First-principles data

- (001)-oriented cubic Ga$_4$Fe$_4$Y$_3$ surface (I-43m, cubic), d$_{slab}$ = 10.9 Å: r2SCAN (remark: doubtful: it includes the strain energy of another functional's geometry) surface energy 1.51 J/m2
- (10-10)-oriented rhombohedral AuPd$_2$RhSc$_4$ surface (R-3m, rhombohedral), d$_{slab}$ = 4.0 Å: PBEsol surface energy 1.55 J/m2
- monoclinic WNbSe$_2$Te$_2$ (Cm, monoclinic), point defect Bi$_{\mathrm{Se}}$ (site 1 of 4), dopant: Bi, 25%: HSE06 (remark: doubtful: the average over energy may be far from the value at the Fermi level itself, and can even change the other way) D(E) averaged from about 0.4 eV below to about 0.4 eV above E$_F$ 0.437 states/eV per atom
- (100)-oriented tetragonal BiSnIn surface (I4mm, tetragonal), d$_{slab}$ = 3.6 Å: HSE06 work function φ 4.03 eV